{"compound": "Na6AsPS8", "space_group": "Pm", "method": "PET-MAD-S 1.6 (machine-learned potential)", "volume [Å³ per atom]": 26.3}